Simulation summary

Compound  Symmetry  Theory  Result
monoclinic Tl2MnTi2Se6  C2/m  r²SCAN+rVV10 shifted to the HSE06 gap  index of refraction at 40° to the a-axis for a wavelength of 589 nm 3.15; refractive index n along [010] at λ = 589 nm 3.32; principal refractive index at 589 nm (axis inclined 25° to c) 3.29
trigonal IrVI6  P-31m  r²SCAN+U+rVV10  energy separation to the next valence band of the same spin 0.00 eV
monoclinic Co3SnTe5  P2/m  r²SCAN  resistivity–mean free path product along the worst axis 55.5 ×10⁻¹⁶ Ω m²; degree of spin polarization of the current 59 %
monoclinic K2Li2CeO4  C2/m  r²SCAN  conduction-band effective mass 28.00 m_0
rhombohedral Ca4C3S  R3m  r²SCAN+rVV10  EFG V_zz (S) 0.33 ×10²¹ V/m²; S-site field-gradient asymmetry parameter 0.00; absolute value of the nuclear quadrupole coupling constant of sulfur 0.556 MHz; highest NQR transition frequency for S 0.278 MHz
monoclinic LiCe5Te8  C2  r²SCAN+rVV10  calculated smallest direct band-gap energy E_g,dir 0.89 eV; calculated fundamental gap including spin–orbit effects 0.83 eV
hexagonal Li2Ni12P7  P-6  r²SCAN  3d orbital population per Ni atom (occupied states) 8.8; occupied Ni 3d band center relative to the Fermi level -2.70 eV; 3p orbital population per P atom (occupied states) 3.9; occupied P 3p band center relative to the Fermi level -5.44 eV
cubic CrFeRuGe  F-43m  r²SCAN  real part of the dielectric constant at a wavelength of 633 nm 17; Im(ε) at 633 nm 35
CaRh2GaGe  I4mm  r²SCAN  shortest Rh–Ge bond length 2.42 angstrom; shortest Rh–Ga bond length 2.46 angstrom; shortest Ca–Ga bond length 3.24 angstrom
hexagonal NdPtIn  P-62m  r²SCAN  real part of the dielectric constant at a wavelength of 633 nm 3.4; Im(ε) at 633 nm 20
hexagonal La6FeTe2  P-62m  r²SCAN+rVV10  N(E_F) including spin-orbit coupling 0.90 per eV per atom
orthorhombic LaCoNi4  Cmmm  r²SCAN  3d orbital population per Ni atom (occupied states) 8.8; occupied Ni 3d band center relative to the Fermi level -1.98 eV